First-principles data

phosphorus-doped oxide (PSG) with 1 P per 8 Si (Si32P4O74 cell), reaction P=O + H2 → P(H)-OH of one molecule with one P=O bond, at one 1.45 Å bond picked for a low product, with the attacked P bonded to 4 O, and the double bond's O to 1 P, at the transition state / r2SCAN+rVV10 (remark: the glass is a bond-switching model; other bonds change too; the highest of 2 saddles; a higher saddle may lie on the way) / interatomic distance of the attacked P from the double-bond O: 1.55 angstrom / distance of the molecule's attacking hydrogen atom from the attacked phosphorus atom: 1.74 angstrom / distance d(H–H) between the molecule's attacking atom and the atom being transferred: 2.61 angstrom / double-bond-O to transferred-H distance: 1.01 angstrom